According to r²SCAN + SOC, electrons in Ba3NF3 (P21/m) has a Seebeck coefficient at 900 K (doping 1e+18 per cm³) of -635 μV/K, a Seebeck coefficient at 900 K (doping 1e+19 per cm³) of -438 μV/K, a Seebeck coefficient at 900 K (doping 1e+20 per cm³) of -243 μV/K and a Seebeck coefficient at 900 K (doping 1e+21 per cm³) of -93 μV/K.

At the HSE06 + SOC level, electrons in C6H8BKN4 (Cmc21) shows a Seebeck coefficient at 900 K (doping 1e+18 per cm³) of -711 μV/K, a Seebeck coefficient at 900 K (doping 1e+19 per cm³) of -512 μV/K, a Seebeck coefficient at 900 K (doping 1e+20 per cm³) of -315 μV/K and a Seebeck coefficient at 900 K (doping 1e+21 per cm³) of -128 μV/K.

At the HSE06 + SOC level, n-type carriers in orthorhombic CaBiGaB2O7 (#35) shows a Seebeck coefficient at 900 K (doping 1e+18 per cm³) of -734 μV/K, a Seebeck coefficient at 900 K (doping 1e+19 per cm³) of -536 μV/K, a Seebeck coefficient at 900 K (doping 1e+20 per cm³) of -338 μV/K and a Seebeck coefficient at 900 K (doping 1e+21 per cm³) of -143 μV/K.

At the r²SCAN + SOC level, n-type carriers in monoclinic rhodium vanadium oxide RhV3O9 (#15) (remark: The undoped crystal's own electrons and holes change the coefficient by 10 μV/K or more up to 10¹⁹ per cm³ at 900 K, and the second set's often at heavier doping and lower temperature too. Those values hang on the gap, and on giving electrons and holes the same relaxation time. r2SCAN usually makes a gap too narrow. HSE06 gives these bands a gap of 2.19 eV) shows a Seebeck coefficient at 900 K (doping 1e+18 per cm³) of -462 μV/K, a Seebeck coefficient at 900 K (doping 1e+19 per cm³) of -511 μV/K, a Seebeck coefficient at 900 K (doping 1e+20 per cm³) of -328 μV/K and a Seebeck coefficient at 900 K (doping 1e+21 per cm³) of -149 μV/K.

According to HSE06 + SOC, p-type transport in tetragonal barium palladium phosphide BaPd2P4 (#139) has a Seebeck coefficient at 900 K (doping 1e+18 per cm³) of 37 μV/K, a Seebeck coefficient at 900 K (doping 1e+19 per cm³) of 37 μV/K, a Seebeck coefficient at 900 K (doping 1e+20 per cm³) of 39 μV/K and a Seebeck coefficient at 900 K (doping 1e+21 per cm³) of 42 μV/K.

According to HSE06 + SOC, n-type carriers in rhombohedral ordered GeTe0.5Se0.5 (#160) has a Seebeck coefficient at 900 K (doping 1e+18 per cm³) of -113 μV/K, a Seebeck coefficient at 900 K (doping 1e+19 per cm³) of -202 μV/K, a Seebeck coefficient at 900 K (doping 1e+20 per cm³) of -225 μV/K and a Seebeck coefficient at 900 K (doping 1e+21 per cm³) of -89 μV/K.

According to HSE06 + SOC, p-type transport in hexagonal sodium niobium selenide NaNbSe2 (#194) has a Seebeck coefficient at 900 K (doping 1e+18 per cm³) of 430 μV/K, a Seebeck coefficient at 900 K (doping 1e+19 per cm³) of 455 μV/K, a Seebeck coefficient at 900 K (doping 1e+20 per cm³) of 266 μV/K and a Seebeck coefficient at 900 K (doping 1e+21 per cm³) of 106 μV/K.

At the r²SCAN + SOC level, n-type carriers in orthorhombic K3NO4 (#62) shows a Seebeck coefficient at 900 K (doping 1e+18 per cm³) of -566 μV/K, a Seebeck coefficient at 900 K (doping 1e+19 per cm³) of -369 μV/K and a Seebeck coefficient at 900 K (doping 1e+20 per cm³) of -182 μV/K.